DFT results

CoMoN2 in P63/mmc was studied in AM05, where its atomic volume equals 9.2 Å^3/atom.

BaCd₂O₃ in P-3m1 was studied in PET-OMAD-S (machine-learned potential), where its bulk modulus B equals 112 GPa.

Within PET-OMAD-S (machine-learned potential), Ba2As in Fm-3m is found to have a formation enthalpy of -0.85 eV per atom.

B₇AlN₄P₄ in P3m1 was studied in PET-OMat-S (machine-learned potential), where its atomic volume equals 9.5 Å^3/atom.

Within r²SCAN, HfAuAl in F-43m (+1% biaxial strain in the (001) plane) is found to have an atomic volume of 20.4 Å^3/atom.

Pt₁₀SnGe in P-1 was studied in GGA-PBEsol, where its atomic volume equals 15.4 Å^3/atom.

Within r²SCAN, Ba₂CuO₂F₂ in I4/mmm (under +3.6% shear between [110] and [001]) (remark: without LO-TO splitting) is found to have a maximum zone-center phonon frequency (no LO-TO splitting) of 530 1/cm.

CsClF6 in R-3 was studied in DFT-LDA (remark: without LO-TO splitting), where its maximum zone-center phonon frequency (no LO-TO splitting) equals 601 1/cm.